{"formula": "GeSi3C3Sn", "sg": "P3m1, #156", "case": "gallium substitutional on silicon (GaSi) (next to 1 C), 1 of 12 replaced", "xc": "PET-OMAD-S (machine-learned potential)", "substitution energy E_sub [eV]": 0.11}